Calculated properties

With PBEsol + Boltzmann transport, we obtain for fcc iridium (111) surface beneath a thin melt-quenched layer of SiO2 (layer of 38 atoms per nm², mean of 2 samples, 102 Å² surface cell) (remark: the same calculation in r2SCAN missed its lab check; a learned potential made the layer) a non-specularity 1 − p of electron scattering (0 if specular) of 0.834 and a resistivity increase due to surface scattering times film thickness, per surface, for thick films of 4.90 μΩ cm nm.

Calculations on a C atom (in C6H10; bonded to 3 H and C; one of 2 alike) of reacted 3-hexyne (turned into C7H13 (with CH3 from the slab, on Si)) on α-cristobalite SiO2(101) with OSiMe3 and OH coverages of 2.4 and 2.4 nm⁻² (coverage 0.61 per nm²) with r2SCAN on r2SCAN+rVV10 geometries (remark: one of several forms of this termination; other products may be lower) yield a ground-state q_Bader(C) of 0.00 e, a Bader charge on C in the core-hole state, including the charge of the hole of -1.10 e, a gain in QTAIM electron population of the adsorbate due to the core hole (exaggerates the charge transfer) of 0.16 and a highest minus lowest initial-state C 1s core-level shift (CLS) among like atoms of 0.19 eV.

With RPBE//r2SCAN+rVV10, we obtain for the etch step (*N)2(*NH)SiF + H2O(g) → (*N)2SiF(OH)···*NH2 (H2O adding across the Si-N back bond (to *NH)) on β-Si3N4(0001) surface with 6.0 OH groups and 6.0 NH groups per nm² (1.50 nm² cell) (remark: not checked against measurements; the surface is metastable, as it has a lower form) an E_ads of the reactant (negative if bound) of -0.18 eV and a relative energy of the product (separated reactants = 0) of 1.26 eV.

Calculations on BCl3 adsorbed on NH2/OH/NH-terminated amorphous Si2N2O (1.7, 3.4 and 3.4 groups/nm², respectively) (1.18 nm² cell, gas at 10 Pa) with transition-state theory on r2SCAN+rVV10 (remark: not checked against measurements; includes a surface proton's move; one patch of a glass that a learned potential made; the slab has a lower form) yield a log10 θeq of the intact molecule at 250 °C, neglecting reactions of -0.1.

Calculations on Ti(HI)(NH)I3 adsorbed on TiN(100) exposing both N and Ti atoms with RPBE//rev-vdW-DF2 (remark: the same calculation in rev-vdW-DF2 missed its lab check) yield a formation energy relative to Ti(s), HI(g), NH3(g) and H2(g) of -5.21 eV.

With r²SCAN, we obtain for a Zn atom (bonded to 4 O at 1.93 to 1.98 Å) in amorphous InGaZnO4 with a low mass density of 5.24 g cm⁻³ (defect-free, quenched sample 8) (remark: such values missed their lab check; a learned potential made the glass) a ⁶⁷Zn NQCC (C_Q) of 22.2 MHz and a quadrupolar asymmetry parameter ηQ of 0.34.

With B3LYP-D4/C-PCM with no outer waters, we obtain for aqueous-phase [NbO(C3H2O4)(OH)(H2O)2] (distorted octahedral, singlet, ligand bound by 2 carboxyl O; ligand, in any protonation state: malonate) a distance from the most positive H to its bonded O atom of 0.973 Å, a zero-point vibrational energy of 313.6 kJ mol⁻¹ and a Nb coordination number of 6.

With GGA-PBEsol, we obtain for monoclinic HfO2 (P21/c) (clamped to the polar phase's (101) plane at +2% biaxial strain, in its own lowest orientation) (remark: not checked against measurements) an average low-frequency dielectric constant at constant strain of 18.4, a static permittivity normal to the film (at fixed strain, with its long axis at about 45° to the film's normal, its twofold axis in the film's plane and the normal within its obtuse angle) of 20.5, a one third of the trace of the optical dielectric tensor of 5.11, a lowest principal static dielectric constant at constant strain of 15.6, an intermediate principal low-frequency dielectric constant at constant strain, ionic plus electronic of 18.3 and a maximum principal value of the clamped static dielectric tensor (constant strain) of 21.2.